First-principles data

[r2SCAN+DMFT at 600 K with a fixed double counting] TiMnB4 (space group Pbam), double counting: fixed, bands: r2scan, kelvin: 600: smaller of the magnetic-ion shares of the valence and conduction band edge states in DMFT, taken as 0 when no gap exists or a wide band sets it = 0.00 %
[r2SCAN+DMFT at 600 K] α-NiMoO₄: smaller of the magnetic-ion shares of the valence and conduction band edge states in DMFT, taken as 0 when no gap exists or a wide band sets it = 4 %
[r2SCAN+DMFT at 600 K with a fixed double counting] MnZn2As2 (space group P42/nmc): smaller of the magnetic-ion shares of the valence and conduction band edge states in DMFT, taken as 0 when no gap exists or a wide band sets it = 0.00 %, DMFT lasting moment m averaged over the Mn sites = 4.03 μB
[PBEsol+DMFT at 600 K with a fixed double counting] Pd₆VSe₂S₆ (space group R3, #146), double counting: fixed, bands: pbesol, kelvin: 600: smaller of the magnetic-ion shares of the valence and conduction band edge states in DMFT, taken as 0 when no gap exists or a wide band sets it = 0.00 %